Simulation summary

A sodium interstitial defect in pyrite platinum pernitride was studied in DFT-r2SCAN, where its binding energy of one added Na atom equals -8.01 eV, its voltage for one added Na atom equals -8.01 V, its volume that one added Na atom takes up equals 18.3 Å³ and its change of the cell's net moment with one Na atom added equals 0.00 μB. Within r2SCAN+rVV10, a sodium interstitial defect in ordered Cd0.5Zn0.5Te (P-4m2) is found to have a binding energy of one added Na atom of -0.49 eV, a voltage for one added Na atom of -0.49 V, a volume that one added Na atom takes up of 25.4 Å³ and a change of the cell's net moment with one Na atom added of 0.00 μB.